Computed values

Within RPBE + transition-state theory with r2SCAN vibrations, the Ni adatom on Ni/Si-terminated fluorite NiSi2(110) (bulk-terminated surface) (remark: the same calculation in r2SCAN missed its lab check on pure metals' adatoms; which defect holds an off-stoichiometry is unsure; a lower path may exist; this ideal face wouldn't be stable in equilibrium) is found to have a log10 of the surface mass-transport diffusivity δD in cm³/s at 100 °C (across [-110], stoichiometric crystal) of -39.6, a log10 of the surface mass-transport diffusivity δD in cm³/s at 300 °C (across [-110], stoichiometric crystal) of -28.3 and a log10 of the surface mass-transport diffusivity δD in cm³/s at 400 °C (across [-110], stoichiometric crystal) of -25.3.